Simulation summary

r²SCAN predicts that monoclinic Cu₅InF₈ (No. 12) (remark: doubtful: it relaxed to a cell whose proportions differ from the given one's by over 8%) has an orientationally averaged effective hole mass (harmonic average) of 5.564 mₑ.